First-principles data

[r2SCAN+rVV10] C15H15MnN4O5 (space group P-1): electron mass (at 26° from [110]) = 7.8 m_e, electron mass (at 12° from [1−10]) = 8.5 m_e, electron mass (at 10° from the normal to the ab plane) = 28 m_e
[r2SCAN+rVV10] C12H13BrO3 (space group P21): electron mass (along a) = 4.7 m_e, electron mass (along b) = 4.8 m_e
[r2SCAN+rVV10] GaMnSe3 (space group C2/m): electron mass (along b) = 2.9 m_e, electron mass (at 18° from [10−1]) = 4.1 m_e, electron mass (at 3° from [101]) = 11 m_e
[r2SCAN+rVV10] C11H13NO3S (space group P-1): electron mass (at 11° from [1−10]) = 5.2 m_e, electron mass (at 8° from [110]) = 8.4 m_e, electron mass (at 11° from the normal to the ab plane) = 24 m_e
[DFT (r2SCAN)] Cs2Mo3O12Zr (space group C2/c): electron mass (along c) = 0.81 m_e, electron mass (along b) = 5.3 m_e
[r2SCAN+rVV10] Cs3Pm2PrS6 (space group C2/m): electron mass (along a) = 0.46 m_e, electron mass (along b) = 0.47 m_e, electron mass (normal to the ab plane) = 0.60 m_e
[DFT (r2SCAN)] Ag2F8Zr (space group P-3m1): electron mass (in the ab plane) = 28 m_e, electron mass (along c) = 0.37 m_e
[DFT (r2SCAN)] α-TeO2 (space group P41212): electron mass (in the ab plane) = 0.99 m_e, electron mass (along c) = 1.3 m_e